First-principles data

## AuCuSnBi (P3m1)
r2SCAN results
density of states within about 0.4 eV of the Fermi energy: 0.384 states/eV per atom

## Hf<sub>2</sub>Ti<sub>2</sub>NbN<sub>5</sub> (Imm2, No. 44)
r2SCAN results
density of states within about 0.4 eV of the Fermi energy: 0.405 states/eV per atom

## Pt (Fm-3m)
LDA results
remark: doubtful
density of states within about 0.4 eV of the Fermi energy: 1.465 states/eV per atom

## WGeSi (I4mm, No. 107), Ni on the Si site, substituted fraction x = 1/9
PBEsol results
density of states within about 0.4 eV of the Fermi energy: 0.346 states/eV per atom

## Ta2CN (Imm2)
PBEsol results
density of states within about 0.4 eV of the Fermi energy: 0.485 states/eV per atom
mixing energy relative to TaC and TaN in the P-6m2 structure: -37.81 meV per atom

## WSiC<sub>2</sub> (P3m1, No. 156), Mo on the W site (site 2 of 2), substituted fraction x = 1/8
rev-vdW-DF2 results
remark: doubtful: the cells may differ in a second way, such as a distortion that only some of them made, so their differences needn't come from the stated change
density of states within about 0.4 eV of the Fermi energy: 0.363 states/eV per atom

## SnGe<sub>6</sub>Si (P3m1, No. 156), Al on the Sn site, substituted fraction x = 1/4
PBEsol results
remark: doubtful
density of states within about 0.4 eV of the Fermi energy: 0.090 states/eV per atom

## CoNiSi<sub>2</sub> (Pmc2<sub>1</sub>, No. 26)
PBE results
density of states within about 0.4 eV of the Fermi energy: 0.340 states/eV per atom

## HfTaSn<sub>2</sub>S<sub>8</sub> (P2/m, No. 10)
rev-vdW-DF2 results
density of states within about 0.4 eV of the Fermi energy: 0.181 states/eV per atom

## TiTaRe<sub>2</sub> (Fm-3m, No. 225), W on the Ti site, substituted fraction x = 1/8
r2SCAN results
density of states within about 0.4 eV of the Fermi energy: 0.449 states/eV per atom

## Ti<sub>12</sub>In<sub>2</sub>GaSn (P-6m2, No. 187)
PBE results
density of states within about 0.4 eV of the Fermi energy: 1.137 states/eV per atom

## RuNi (R-3m, No. 166), Pt on the Ni site, substituted fraction x = 1/16
PBE results
density of states within about 0.4 eV of the Fermi energy: 1.478 states/eV per atom